First-principles data

With a collision-limit estimate on ωB97M(2)//PBE0-D3(BJ) with Lindemann falloff, we obtain for the gas-phase reaction CH3CH(CH3)NC(CH3)NC(CH3)CH3 → CH3CHNC(CH3)NC(CH3)CH3 + CH3 (remark: not checked against measurements) a log10(k_max / s⁻¹) at 300 °C in 100 Pa N2, with k_max an upper bound on the rate constant of -10.3.

With a collision-limit estimate on ωB97M-V//PBE0-D3(BJ) with Lindemann falloff, we obtain for the gas-phase reaction Ir(acac)(cod) → Ir(acac) + cod (acac: acetylacetonate, cod: 1,5-cyclooctadiene) (remark: not checked against measurements) a log10(k_max / s⁻¹) at 300 °C in 100 Pa N2, with k_max an upper bound on the rate constant of -22.7.

With a collision-limit estimate on ωB97M(2)//PBE0-D3(BJ) with Lindemann falloff, we obtain for the gas-phase reaction Al(CH3)ClF → AlClF + CH3 (remark: not checked against measurements) a log10(k_max / s⁻¹) at 300 °C in 100 Pa N2, with k_max an upper bound on the rate constant of -14.8.

Calculations on the gas-phase reaction TaI5 → TaI4 + I with a collision-limit estimate on r2SCAN-D4//PBE0-D3(BJ) with Lindemann falloff (remark: not checked against measurements) yield a log10(k_max / s⁻¹) at 300 °C in 100 Pa N2, with k_max an upper bound on the rate constant of -0.6.

Calculations on the gas-phase reaction MoOBr → MoBr + O with a collision-limit estimate on r2SCAN-D4//PBE0-D3(BJ) with Lindemann falloff (remark: not checked against measurements) yield a log10(k_max / s⁻¹) at 300 °C in 100 Pa N2, with k_max an upper bound on the rate constant of -44.9.